## Np2Ni2In (No. 127)
HSEsol results
remark: not the ground state
mean density of states in a window of roughly ±0.2 eV centred on E_F: 0.615 states/eV per atom
degree of spin polarisation around E_F: 31.76 %
largest on-site spin moment: 3.540 μB

## PtNi6Zn2 (C2/m), (100) surface, 3.8 Å film
PBEsol results
mean density of states in a window of roughly ±0.2 eV centred on E_F: 1.451 states/eV per atom
degree of spin polarisation around E_F: -62.86 %
largest on-site spin moment: 0.723 μB

## IrPt8 (No. 139), (110) surface, 5.9 Å film
r²SCAN results
mean density of states in a window of roughly ±0.2 eV centred on E_F: 1.495 states/eV per atom

## V11Mo (Immm), (001) surface, 19.0 Å film
LDA results
mean density of states in a window of roughly ±0.2 eV centred on E_F: 1.593 states/eV per atom

## Sc2Pd3Sn2 (No. 160)
r²SCAN+SOC results
mean density of states in a window of roughly ±0.2 eV centred on E_F: 0.633 states/eV per atom

## Ga2S2Te (R-3m), sheet, 2 layers
LDA results
mean density of states in a window of roughly ±0.2 eV centred on E_F: 0.250 states/eV per atom

## Ru3Ir (No. 59), (100) surface, 8.5 Å film
LDA results
mean density of states in a window of roughly ±0.2 eV centred on E_F: 1.139 states/eV per atom

## NbNiSn (No. 216), (110) surface, 6.3 Å film
r²SCAN+rVV10 results
mean density of states in a window of roughly ±0.2 eV centred on E_F: 0.553 states/eV per atom

## SrAg2GaGe (No. 107), (100) surface, 6.7 Å film
PBEsol results
mean density of states in a window of roughly ±0.2 eV centred on E_F: 0.540 states/eV per atom

## BaSrF2 (No. 166)
PBEsol results
mean density of states in a window of roughly ±0.2 eV centred on E_F: 0.311 states/eV per atom
mean Fermi speed: 2.659 10⁵ m/s
arithmetic mean of the Voigt and Reuss shear moduli: 16.14 GPa
VRH-averaged elastic modulus E: 42.34 GPa
C11: 60.75 GPa
C12: 27.92 GPa

## VPtGa (No. 107), (110) surface, 7.8 Å film
HSEsol results
mean density of states in a window of roughly ±0.2 eV centred on E_F: 0.560 states/eV per atom

## Sc4Au2CuGa (No. 166)
HSE12s results
mean density of states in a window of roughly ±0.2 eV centred on E_F: 0.481 states/eV per atom